Computed values

formula, symmetry, case, method, surface energy [J m⁻²]
YAgCd, P-62m, (30-32) surface, DFT-PBEsol, 1.16